NbS3-I (P-1) / r2SCAN+D4 / mass density: 4.05 g/cc / formation energy with respect to competing phases: 19 meV atom⁻¹ [experiment: density 4.143 g/cm³ (distorted ZrSe3 type)]
orthorhombic Mn2Ir intermetallic (Cmcm), (001) slab / DFT-r2SCAN / specific surface energy: 2.21 J/m2
orthorhombic Co4Al3Ge (cobalt aluminum germanide) (Pmmm) / DFT-r2SCAN / mass density: 7.02 g/cc / formation energy with respect to competing phases: 27 meV atom⁻¹ / cohesion energy: 4.60 eV per atom / DOS at the Fermi level: 0.26 per eV per atom
monoclinic Pb7HgTi12O32 (lead mercury titanium oxide) (Cm), (001) slab / r2SCAN+rVV10 / specific surface energy: 0.30 J/m2